Computed values

According to PBEsol, the band of the bend of SiH bonded to three Si (8 modes per cell) at the reacting site after the step Si-H* + MoOCl4 → Si-MoOCl3* + HCl on hydrogen-terminated silicon (100)-(2×1) with one hydrogen atom at each end of every dimer (cell covering 1.2 square nanometres) (remark: the product may have lower forms) has an intensity-weighted ⟨ν̃_harm⟩ of 585 1/cm. According to r2SCAN+rVV10, a surface Ti atom (bonded to H and 9 Ti, and to N and C of the adsorbate; 0.1 Å above the adsorbate-free surface's top heavy atom) beside reacted SiMe2(NMe2)2 (split into C4H10NSi (on Ti), 2 × H (on Ti) and C2H6N (on Ti)) on bare Ti(0001) (coverage 0.84 per nm²) (remark: other products may be lower) has a d_Ti-H of 2.06 Å, a shortest Ti–Ti bond of 2.82 Å, a length of the longest titanium–titanium bond of 3.09 Å, a Ti–N bond length to the adsorbate of 2.13 Å and a Ti–C bond length to the adsorbate of 2.50 Å. According to binary-encounter-Bethe (BEB) theory on G0W0 levels//ωB97X-D3(BJ), gaseous CI4 (name: tetraiodomethane) (remark: not checked against measurements) has a total electron impact ionisation cross-section at 10 eV of 0.487 Å², a total electron impact ionisation cross-section at 12 eV of 3.36 Å², a total electron impact ionisation cross-section at 15 eV of 7.93 Å², a total electron impact ionisation cross-section at 20 eV of 14.0 Å², a total electron impact ionisation cross-section at 30 eV of 20.8 Å² and a total electron impact ionisation cross-section at 50 eV of 24.3 Å². At the r2SCAN+rVV10 level, the reaction Ti(OiPr)4 → Ti(OiPr)3* + OiPr* (dissociative adsorption) on bare HfO2(-111) in the monoclinic phase (cell cross-section 1.31 nm² parallel to the surface) shows a change in the pre-reaction adsorption energy on including ZPE of 0.02 eV and a difference in zero-point energy between the product and the separated reactants (product minus reactants) of 0.01 eV. At the r²SCAN level, InAs (space group F-43m) ([111] tensile test at a constant confining pressure of 8 GPa, other stresses relaxed, stress and strain measured from the hydrostatically compressed state) shows an enthalpy per atom at 1% tensile strain relative to zero strain of 0.8 meV atom⁻¹, an enthalpy per atom at 2.5% tensile strain relative to zero strain of 5.2 meV atom⁻¹, an enthalpy per atom at 5% tensile strain relative to zero strain of 20.9 meV atom⁻¹, an enthalpy per atom at 7.5% tensile strain relative to zero strain of 47.0 meV atom⁻¹, an enthalpy per atom at 10% tensile strain relative to zero strain of 83.2 meV atom⁻¹ and an enthalpy per atom at 12.5% tensile strain relative to zero strain of 128.9 meV atom⁻¹. According to RPBE on r2SCAN+rVV10 geometries, a shorted capacitor of wurtzite Al0.67Sc0.33N (0001) between a molybdenum (110) bottom electrode and an aluminum (111) top electrode (8 cation planes thick, ordered alloy with zigzag chains of the rarer cation, bcc Mo and fcc Al strained to fit the film, abrupt single-domain model) (remark: not checked against measurements; an electrode reconstructed) has an interface-averaged electron Schottky barrier in the up-polarized state minus that in the down-polarized state of -0.18 eV and a [E(P↑) − E(P↓)]/A of 0.31 J/m². At the rev-vdW-DF2 level, the band of the bend of OH bonded to two Al (the highest in wavenumber of 3 such; one mode per cell) at the reacting site after the step O-H* + (O)2MoF4* → (O)3MoF3* + HF (earlier: MoF6 binds at O-H and loses F as HF, then the grafted group loses F as HF to another O-H) on hydroxylated (0001) surface of α-Al2O3 at a bridging OH coverage of 15.3 nm⁻² (cell covering 1.4 square nanometres) (remark: such values missed their lab check in r2SCAN+rVV10; the product may have lower forms) shows a vibrational frequency in the harmonic approximation of 1039 1/cm. According to optB86b-vdW on r2SCAN geometries, a neutral Al vacancy in RhAl (space group Pm-3m) (remark: not checked against measurements) has an E_form vs. elemental bulk Al of 2.02 eV. At the harmonic transition-state theory on RPBE//rev-vdW-DF2 level, dissociation of adsorbed Si(CH3)3 into adsorbed Si(CH3)2 and CH3 on the (101) surface of θ-CuAl2, Al/Cu-terminated shows a log10(kf/s⁻¹) at 200 °C of 3.6, a log10(kf/s⁻¹) at 300 °C of 5.3, a log10(kf/s⁻¹) at 400 °C of 6.4 and a log10(k_rev/s⁻¹) at 300 °C, per site at unit coverages of 6.9. According to a mean-field microkinetic model on optB88-vdW//rev-vdW-DF2 (worse than guessing on published processes), AB-type Pt-on-Pt(111) thermal ALD (A = Pt(acac)2, B = CH3OH) (doses: 10 Pa for 2 s then 100 Pa for 10 s, with 5 s purges, acac: acetylacetonate) (remark: this model missed its lab check; the model has no sink for the precursor's carbon, so any that stays limits growth; no growth of Pt, with solid C favoured; that may be false, as this functional puts deposition too far uphill) has a net Pt GPC at 100 °C of 0.00 atoms/nm², a net Pt GPC at 200 °C of 0.00 atoms/nm² and a net Pt GPC at 300 °C of 0.098 atoms/nm². At the PBEsol ΔSCF on r2SCAN+rVV10 geometries level, a C atom (in C5H7O2; bonded to 3 H and C; one of 2 alike) of reacted acetylacetone (enol) (split into C5H7O2 (on Ti) and H (on O)) on pristine rutile TiO2(110) (adsorbed at a surface density of 0.87 × 10¹⁴ per cm²) (remark: not checked against measurements; other products may be lower) shows a core-level shift of C 1s with respect to the C bonded to 3 H and C in gaseous acetylacetone, averaged over 2 such atoms of -0.24 eV. At the r²SCAN level, Nb on W's site next to O on Se's site in 2H-WSe2 (space group P63/mmc) (2H polytype, at the measured lattice, charge -1, Cs symmetry, local vibrational mode: the 2nd highest of 5) shows a fractional contribution of the defect's oxygen atom to the kinetic energy of the mode of 0.95 and an angle between the c axis and the displacement of the defect O atom of 90 deg. According to HSE06 on r2SCAN geometries, an extra Rh atom in amorphous GeS2 (charge 0, mean over cells) (remark: not checked against measurements; a learned potential made the glass; the guest binds to a flaw of the glass in some cells; a lower path may be missing; the glass settles at the lowest site, which raises the barrier) has a barrier to diffuse 10 Å from its lowest-energy site of 2.08 eV. According to rev-vdW-DF2, Ru(CH3NC(CH3)NCH2)(Me-amd) adsorbed on Al/Ru-terminated RuAl(110) (Me-amd: N,N'-dimethylacetamidinate) has a maximum C-C bond length within the adsorbate of 1.51 Å. According to LAK ΔSCF on r2SCAN geometries, an In atom (neighbours O at 2.13, 2.19, 2.20, 2.23 and 2.25 Å; H at 1.79 Å; nearest metal In at 2.93 Å; 1.79 Å from the defect) at an O vacancy holding two H (charge 0; as two H on metals; the missing O was bonded to 1 In, 2 Ga and 1 Zn; nearest metals Ga at 1.7 Å, Zn at 1.8 Å, In at 2.2 Å, Ga at 3.1 Å and In at 3.7 Å) in amorphous In-Ga-Zn oxide (In:Ga:Zn = 2:1:1) (remark: not checked against measurements; a learned potential made the glass) has an In 3d XPS binding energy shift vs. the mean over In atoms in the defect-free film of -0.14 eV. According to ωB97M-V/SMD//B3LYP-D4, the aqueous cleavage of the Si-O bond of Si(OSi(OH)3)F2-OSi(OH)3 (a cluster model of SiO2) by HF2⁻ (3 further explicit waters, etchant at 1 mol/L, associative path) (remark: this method missed its lab check) has an E_elec(RC) rel. to isolated reactants of -81.8 kJ/mol, an electronic energy of the first saddle point (Si–F bond formation) measured from the separated reactants of -62.0 kJ/mol, a ΔEel (separated reactants → INT1 adduct) of -76.6 kJ/mol, a ΔE(TS2) relative to separated reactants, Si-F bond formation with H transfer of -70.2 kJ/mol, a ΔEel(separated reactants → adduct IM2) of -98.7 kJ/mol and an E_elec(TS3, H transfer) − ΣE_elec(isolated reactants) of -96.3 kJ/mol. At the HSE06 on r2SCAN geometries level, an O atom (bonded to 4 Ga; 2.60 Å from the defect) at an O vacancy holding two H (charge 0; as two H on metals; the missing O was bonded to 3 Ga; nearest metals Ga at 1.7 Å, Ga at 1.9 Å, Ga at 2.1 Å, Zn at 2.9 Å and Ga at 3.0 Å) in amorphous Ga-Zn oxide (Ga:Zn = 5:1) (remark: such values missed their lab check; a learned potential made the glass) shows a ¹⁷O quadrupolar coupling constant C_Q of 2.81 MHz. According to ωB97M-V/SMD//B3LYP-D4, the first intermediate in the aqueous cleavage of the Si-Si bond of SiF-Si at a corner of a ten-atom cage cut from silicon and capped with H, as on a (111) face (a cluster model of silicon) by F⁻ with NH4⁺ (3 further explicit waters, etchant at 1 mol/L, its parts already together, associative path; at this point: adduct) has a Wiberg bond order (WBO) of the silicon–silicon bond to the leaving group of 0.93, an IAO charge on the central Si atom of 0.82 e and a leaving Si atom charge (IAO) of 0.16 e. At the HSE06 on r2SCAN geometries level, an O atom (bonded to 2 Ga and 1 Zn; 3.94 Å from the defect) at an O vacancy (charge +2; the missing O was bonded to 1 Ga and 3 Zn; nearest metals Zn at 2.3 Å, Zn at 2.8 Å, Zn at 3.3 Å, Zn at 3.3 Å and Zn at 3.6 Å) in amorphous Ga-Zn oxide (Ga:Zn = 1:2) (remark: such values missed their lab check; a learned potential made the glass; includes a lasting rearrangement of the glass) shows a ¹⁷O quadrupolar coupling constant C_Q of 4.81 MHz. According to LAK with a full core hole on r2SCAN geometries, an O atom (neighbours Ga at 1.92 Å (which has 5 O), Ga at 1.94 Å (4 O), In at 2.06 Å (5 O)) in amorphous InGaO_x (In/Ga = 2/1) (no defects, quench #5, broadening = 1 eV, energy calibrated to expt. ZnO peak) (remark: such values missed their lab check; a learned potential made the glass) has a photon energy at which the O K-edge absorption cross section first reaches 0.25 Mb of 531.88 eV, a center of gravity of the O K-edge absorption from 528 to 548 eV of 538.41 eV, a position of the 1st of 2 absorption peaks at the O K edge of 534.1 eV and an energy of the 2nd of 2 peaks in the O K-edge XANES of 537.2 eV. At the HSE06 level, the (N_O–v_O) defect complex in ZrSiO4 (space group I4_1/amd) (lowest-energy structure taken separately for each charge) (remark: the spin is unsure; the pair may not be bound; not checked against measurements) shows a change in defect formation energy at -1.5% volumetric strain under hydrostatic deformation, charge state -3, Fermi level at the VBM of 126 meV, a change in defect formation energy at +1.5% volumetric strain under hydrostatic deformation, charge state -3, Fermi level at the VBM of -154 meV, a change in defect formation energy at -2% biaxial strain in the (001) plane for charge state -3, with the Fermi level at the VBM of 3 meV, a change in defect formation energy at +2% biaxial strain in the (001) plane for charge state -3, with the Fermi level at the VBM of -139 meV, a ΔE_form (-1% strain, uniaxial stress ∥ [100], q = -3, EF at VBM, most stable orientation) of -3 meV and a ΔE_form (+1% strain, uniaxial stress ∥ [100], q = -3, EF at VBM, most stable orientation) of -29 meV. According to r2SCAN on r2SCAN+rVV10 geometries, a C atom (bonded to 3 H and C; one of 6 alike) of intact adsorbed 2,2,6,6-tetramethyl-3,5-heptanedione (enol) on Ru(0001), with a quarter layer of O in hcp hollows (2×2) (coverage 0.57 per nm²) has a Bader effective charge of carbon in the ground state of 0.02 e, a QTAIM charge of C in the presence of the core hole, including the hole's charge of -1.10 e, a gain in QTAIM electron population of the adsorbate due to the core hole (exaggerates the charge transfer) of 0.37 and a highest minus lowest initial-state C 1s core-level shift (CLS) among like atoms of 0.66 eV. According to ωB97X-D3(BJ), the gas-phase abstraction by H from the copper amidinate Cu(iPr-amd), yielding Cu(CH3CH(CH3)NC(CH3)NC(CH3)CH3) and H2 (iPr-amd: N,N'-diisopropylacetamidinate) has a ΔSr(T = 298 K, P = 1 bar) of 18.5 J/(mol K). According to r2SCAN+rVV10, a shorted FeCAP made of (001)-oriented Pca21 HfO2 and (100)-oriented, oxygen-terminated IrO2 electrodes (8 cation planes thick, rutile IrO2 strained to fit the film, abrupt single-domain model, polarization counted from cubic fluorite, polarized from bottom to top, with one O moved from the film's outermost layer into the electrode at the bottom interface, one per 79 Å², neutral cell) (remark: not checked against measurements; the electrode is strained by up to 5.1%; the film became distorted at an interface) has a number of electrons accepted from the defect by the atoms of the bottom electrode itself, from Bader charge analysis of 0.36, a ΔNe (Bader, defect to top electrode's own atoms) of 0.06, a Bader charge of the displaced O of -0.46 e and a d_pen of the moved O past the electrode's first metal plane of 0.50 Å.